Simulation summary

RPBE//rev-vdW-DF2 gives the reaction HfH(cyclo[CCHCHCHCH])Cl* → Hf(cyclo[CCHCHCHCH])Cl* + H* on Hf/N-terminated HfN(100) an activation barrier from the adsorbed reactant of 1.09 eV.
binary-encounter-Bethe (BEB) theory on G0W0 levels//ωB97X-D3(BJ) gives gaseous SbH2Ph (name: dihydrido(phenyl)antimony) (remark: not checked against measurements) a total electron-impact ionization cross section at 70 eV of 19.7 Å², a total electron-impact ionization cross section at 100 eV of 18.7 Å², a total electron-impact ionization cross section at 200 eV of 14.3 Å², a total electron-impact ionization cross section at 500 eV of 8.16 Å² and a total electron-impact ionization cross section at 1000 eV of 4.89 Å².
binary-encounter-Bethe (BEB) theory on G0W0 levels//ωB97X-D3(BJ) gives gaseous SeH(NEtMe) (name: (ethylmethylamido)hydridoselenium) (remark: not checked against measurements) an electron energy at the peak of the ionization cross section of 68 eV.
PBE0-D3(BJ)/SMD//B3LYP-D4 predicts that neutral aqueous hydrolysis of SiF₃–OSiH₃ (a cluster mimicking SiO₂) at the Si–O bond (6 further explicit waters, in pure water, associative path) (remark: this method missed its lab check; rough, as its top isn't a saddle) has a Gibbs energy barrier at 25 °C (largest rise from the reactants or any minimum reached first, even off the path) of 27.7 kJ/mol and a log10 of the Eyring rate per bond in s⁻¹ (25 °C, in pure water) of 7.9.
HSE06-D3(BJ)//r2SCAN+rVV10 predicts that the reaction ZnEt2 → ZnEt* + Et* (dissociative adsorption) on AlN(101̄0) clean surface (0.93 nm² cell) (remark: not checked against measurements) has a reaction energy (from the separated reactants to the product) of -3.05 eV.
LAK on r2SCAN geometries predicts that an O atom (bonded to 4 In; 2.73 Å from the defect) at an O vacancy (charge +2; the missing O was bonded to 4 In; nearest metals In at 2.4 Å, In at 2.4 Å, In at 2.5 Å, In at 2.6 Å and Zn at 3.7 Å) in a-InZnO (In:Zn = 5:1) (remark: such values missed their lab check; a learned potential made the glass) has a quadrupole coupling C_Q of ¹⁷O of -2.17 MHz.
rev-vdW-DF2//r2SCAN+rVV10 gives MgCp2 adsorbed on GaN(0001), with OH on three in four of the top Ga atoms and H2O on the rest (coverage 0.95 per nm², intact) (remark: not checked against measurements; partly dissociated, with a bond stretched by over 18%; the gap nearly closes, so it's sensitive to the cell and method; the slab has an unscreened polarization field; the surface is metastable, as it has a lower form; a bond of the surface opens) an adsorption energy (negative if bound) of -0.80 eV.
rev-vdW-DF2 predicts that the reaction Co(CO)3(NO)* → Co(CO)3* + NO* on Al/Co-terminated CoAl(110) precovered with 17.6 Co per nm² (0.91 nm² cell) (remark: this method missed its lab check on clean surfaces' barriers; it may split as it lands; no saddle was found on the path) has an energy of the proposed path's top above the adsorbed reactant of 0.69 eV.
PBEsol ΔSCF on r2SCAN+rVV10 geometries gives a surface Al atom (bonded to 6 Ni and 3 Al, and to Cl and W of the adsorbate; 0.1 Å above the adsorbate-free surface's top heavy atom) beside intact adsorbed WCl6 on clean NiAl(110) surface (coverage 1.08 per nm²) (remark: its lab check passed, but had no case like this; partly dissociated, with a bond stretched by over 18%; may be in another magnetic state; its calibration, in a metal, may not carry over; at best metastable, as a reacted form is lower) a core-level Al 2p3/2 binding energy (from the Fermi level, calibrated to one measured line) of 72.83 eV.
PBEsol on HSE06 geometries predicts that the C-Hf pair (CO–HfZr) in monoclinic ZrO₂ (P2₁/c) (charge +3, spin 1/2, on the O site with 3 Zr at a mean 2.09 Å, about C1 symmetry, nucleus: Zr with 7 O at 2.09 to 2.23 Å, 2.92 Å from the atom with the most spin) (remark: the isotropic part lacks core polarization) has an axial ⁹¹Zr hyperfine coupling b (A∥ = a + 2b) of -2.17 MHz.
r2SCAN+rVV10//rev-vdW-DF2 gives the reaction Rh(acac)(cod)* → Rh(cyclo[CH2CH2CHCHCH2CHCHCH])(acac)* + H* on Rh(111) precovered with 5.1 O per nm² (1.57 nm² cell, acac: acetylacetonate, cod: 1,5-cyclooctadiene) (remark: the same calculation in rev-vdW-DF2 missed its lab check on clean surfaces' barriers; the slab's lower magnetic state isn't used) an activation barrier from the adsorbed reactant of 0.84 eV and an energy of the transition state less that on the clean surface, both relative to the gas of 0.82 eV.
LDA + Kubo-Greenwood on PBEsol geometries gives random substitution of ruthenium by zirconium in Ru (P6₃/mmc) (12.0 per 100 lattice sites, atoms at rest, averaged over directions) a residual resistivity of 51.9 μΩ cm and a residual resistivity per defect concentration of 4.3 μΩ cm per % of sites.
HSE06 predicts that the C-vacancy pair (CB–VN) in h-BN (at the measured lattice, charge -1, spin 1/2, about C1 symmetry, nucleus: B with 3 N at 1.42 to 1.47 Å, 2.42 Å from the atom with the most spin) (remark: this charge is never the stable one; in a test radical the isotropic part was over 25% off the all-electron value) has an isotropic ¹¹B hyperfine coupling a of 0.44 MHz and an axial ¹¹B hyperfine coupling b (A∥ = a + 2b) of 1.64 MHz.
r²SCAN gives a threefold-coordinated As with a dangling bond, bonded to one As, one Ga and one In, near the interface of Al₂O₃ on the As-terminated In₀.₅Ga₀.₅As(001) surface (1.4 Å into the In0.5Ga0.5As from interface 2, the lower As-terminated (001) face of In0.5Ga0.5As against Al2O3, total charge 0, reaction: As-H → H in one of that atom's back bonds) (remark: one path at one site in one model; the bonds that change differ from those named; not checked against measurements) a reverse barrier of 1.35 eV.
optB88-vdW//rev-vdW-DF2 predicts that the reaction CH3N(CH2)CH2* → CH3N(CH)CH2* + H* on Al-terminated Ni2Al3(10-11) (remark: the same calculation in rev-vdW-DF2 missed its lab check) has an activation barrier from the adsorbed reactant of 1.26 eV.
r2SCAN molecular dynamics predicts that one impact of a neutral 25 eV N atom on β-Si₃N₄(0001) (clean, reconstructed surface) (incident along the normal, on a line that passes 1.78 Å from N 0.8 Å below the top and 0.46 Å from Si 1.9 Å below the top, slab at 0 K) (remark: one trajectory, not a mean) has a greatest depth of the N (below the host's highest atom, negative above it) of 0.94 Å, a closest approach of the projectile to any N atom of 1.10 Å, a closest approach of the projectile to any Si atom of 1.16 Å, a greatest recoil energy of any of the slab's Si atoms of 11.96 eV and a greatest recoil energy of any of the slab's N atoms of 6.63 eV.
rev-vdW-DF2 gives an ordered monolayer of the alcohol C12H26O (R-OH → RO* + H*, R = dodecyl, H* on a surface anion) on pristine (110) surface of rutile SnO₂ (4.66 molecules per nm², 2 per cell) (remark: sensitive to the slab's thickness; protons moved, so the layer isn't quite the equation's product) a number of gauche bonds in the tails of 0 per cell, a mean number of bonds to the surface of 1 per molecule and a mean bond length from the molecule's O to the surface's Sn of 2.24 Å.
r2SCAN+rVV10 gives the reaction Si2H6 → SiH3* + SiH3* (dissociative adsorption) on clean (110) surface of W (1.13 nm² cell) a zero-point correction to the reaction energy (from the separated reactants to the product) of -0.07 eV.
r2SCAN ΔSCF on r2SCAN+rVV10 geometries predicts that a surface O atom (bonded to Ir, and to Mo of the adsorbate; 0.9 Å above the adsorbate-free surface's top heavy atom) beside reacted MoCl5 (split into Cl4Mo (on Ir and O) and Cl (on Ir)) on O-covered Ir(111) (0.25 ML, fcc sites, 2×2) (coverage 0.98 per nm²) (remark: its lab check passed, but had no case like this; other products may be lower) has a core-level O 1s binding energy (from the Fermi level, calibrated to one measured line) of 530.25 eV.
HSE06 gives the C-P pair (CP–PIn) in zinc-blende InP (charge 0, spin 1/2, about Cs symmetry, nucleus: In with 1 C at 2.32 Å and 3 P at 2.58 to 2.61 Å, 5.98 Å from the atom with the most spin) a net spin on the atom (in its Voronoi cell) of 0.025 electrons, a net s spin on the atom (in its PAW sphere) of 0.012 electrons, a net p spin on the atom (in its PAW sphere) of 0.012 electrons and a net d spin on the atom (in its PAW sphere) of 0.002 electrons.
ωB97M-V/SMD//B3LYP-D4 gives the aqueous cleavage of the Si-O bond of Si(SiH3)3-OH (a cluster model of silicon) by OH⁻ (3 further explicit waters, etchant at 1 mol/L, associative path) (remark: this method missed its lab check; the change with temperature is unreliable) a Gibbs energy barrier at 80 °C (largest rise from the reactants or any minimum reached first) of 54.8 kJ/mol and a log10 of the Eyring rate per bond in s⁻¹ (80 °C, 1 mol/L of etchant) of 4.8.
PBEsol gives Co (Fm3̄m) (in shear on (111) along [11-2], other stresses relaxed) a true shear stress (at 1.4% shear strain) of 1.22 GPa, a true shear stress (at 3.5% shear strain) of 2.78 GPa and a true shear stress (at 7% shear strain) of 4.59 GPa.
PBEsol gives perovskite BaTiO3 with 1 Al for Ti and 1 interstitial H in 8 formula units (lowest arrangement found, stress-free, space group P1, pseudocubic axes a ≤ b ≤ c, single domain at 0 K and fixed strain) (remark: the same calculation in r2SCAN+rVV10 missed its lab check; the cell is polar, so this may be a frozen ferroelectric's response) a mean static permittivity of 101, a static permittivity along a of 213, a static permittivity along b of 53.5 and a static permittivity along c of 37.5.
optB88-vdW//rev-vdW-DF2 predicts that the reaction HCl* → Cl* + H* on Ru/Si-terminated CsCl-type RuSi(110) precovered with 8.2 Cl per nm² (0.97 nm² cell) (remark: the same calculation in rev-vdW-DF2 missed its lab check on clean surfaces' barriers; the layer has a lower arrangement that the search missed; the surface itself rearranges; the layer rearranges into a higher form than its reference, and a lower one may exist; the search may have missed a lower arrangement of the layer; it binds differently on the clean surface) has an energy of the transition state less that on the clean surface, both relative to the gas of 0.44 eV.
HSE06 predicts that the Sc-Sc pair (ScHf–ScHf) in monoclinic HfO₂ (charge -1, spin 1/2, about C1 symmetry, nucleus: O with 2 Hf at 2.03 to 2.11 Å and 1 Sc at 2.06 Å, 2.81 Å from the atom with the most spin) (remark: this charge is never the stable one) has a net p spin on the atom (in its PAW sphere) of 0.033 electrons.
PBEsol gives RP-structured Sr₅Sn₄O₁₃ (stress-free, space group Cmc21) (remark: not checked against measurements) a lowest zone-center optical phonon (44-atom cell, no LO-TO splitting) of 55 cm-1 and a highest zone-center optical phonon (44-atom cell, no LO-TO splitting) of 713 cm-1.
r2SCAN-D4/SMD//B3LYP-D4 predicts that the wet-etch step in which HCl in water breaks the Ge-O bond of the SiGe cluster model GeH(SiH₃)₂-OH (3 further explicit waters, etchant at 1 mol/L, its parts already together, associative path) (remark: this method missed its lab check; no saddle was found, so a constrained structure stands in for it) has a Gibbs energy of the second transition state relative to the separated reactants (Ge-O breaks, 25 °C) of 2.4 kJ/mol.
r2SCAN on r2SCAN+rVV10 geometries predicts that a W atom (in C5O5W; bonded to 5 C, and to 2 Cu of the surface) of the adsorbed product of the step W(CO)6 → W(CO)5* + CO* on bare Cu(111) (coverage 1.14 per nm²) (remark: the product may have lower forms) has a Bader charge of W (ground state) of 1.41 e, a Bader charge of W (with the core hole, counting its charge) of 1.07 e and an adsorbate's gain of Bader electrons with the core hole (which overstates the charge transfer) of 0.88.
r²SCAN predicts that the H-H pair (Hᵢ–Hᵢ) in zinc-blende ZnS (F4̄3m) (charge 0, D2d symmetry, local vibrational mode: the highest of 4, mainly a stretch of H-H) has an anharmonic fundamental wavenumber (along this mode alone) of 3996 cm-1, an anharmonic first-overtone wavenumber of 7719 cm-1, an anharmonic fundamental wavenumber (with D in place of both H) of 2884 cm-1, an anharmonic H/D wavenumber ratio of 1.386 and an anharmonic change of the wavenumber (from the harmonic one) of -6.2 %.
LAK on r2SCAN geometries predicts that an O atom (bonded to 3 Ga; 2.90 Å from the defect) at an O vacancy (charge 0; the missing O was bonded to 3 Ga; nearest metals Ga at 1.6 Å, Ga at 1.7 Å, Ga at 2.3 Å, Ga at 2.9 Å and Ga at 3.1 Å) in a-InGaO (In:Ga = 1:2) (remark: such values missed their lab check; a learned potential made the glass) has a quadrupole coupling C_Q of ¹⁷O of 5.13 MHz.
r²SCAN gives PtSi (Pnma) (MnP-type structure, axes b < a < c, in shear on (010) along [001], other stresses relaxed) (remark: in r2SCAN the structure is unstable, or nearly so, even before it's strained) a strain energy (at 19.2% shear strain) of 126.2 meV/atom and a strain energy (at 21% shear strain) of 137.7 meV/atom.
rev-vdW-DF2 gives an ordered monolayer of the phosphonic acid C11H25O3P (R-PO(OH)2 → RPO3H* + H*, R = undecyl, H* on a surface anion) on bare wurtzite ZnO(101̄0) (2.98 molecules per nm², 1 per cell) (remark: this kind of calculation missed its lab check; such changes were mostly too negative) a change in work function on coating (the step in the vacuum level, with no band bending) of -0.59 eV.